First-principles data

Task: estimate the rev-vdW-DF2 result for H abstraction from CH3OH* to give CH2OH* and H* on Mo(321) bearing 1.2 PhEt per nm² (1.67 nm² cell, PhEt: ethylbenzene) (remark: this method missed its lab check on clean surfaces' barriers; any barrier to entering the layer is left out).
Answer: transition-state energy referenced to the vapor-phase reactant -0.24 eV

Task: estimate the r2SCAN+rVV10//rev-vdW-DF2 result for the reaction CH3CH2OH* → CH3CHOH* + H* on Ru(0001) precovered with 0.6 p-cymene per nm² (1.59 nm² cell, cymene: p-cymene) (remark: the same calculation in rev-vdW-DF2 missed its lab check on clean surfaces' barriers; any barrier to entering the layer is left out).
Answer: transition-state energy referenced to the vapor-phase reactant -0.27 eV

Q: What does RPBE//rev-vdW-DF2 give for the reaction IrCp(CO)2* → IrCp(CO)* + CO* on Ir(111) precovered with 5.0 O per nm² (1.61 nm² cell)?
A: The transition-state energy referenced to the vapor-phase reactant is 0.11 eV.

Q: What does rev-vdW-DF2 give for H transfer from adsorbed HCHO to the surface, leaving adsorbed HCO, on Rh(111) already bearing 1.9 MeCp ligands per square nanometer (1.57 nm² cell) (remark: this method missed its lab check on clean surfaces' barriers; any barrier to entering the layer is left out)?
A: The transition-state energy referenced to the vapor-phase reactant is -1.03 eV.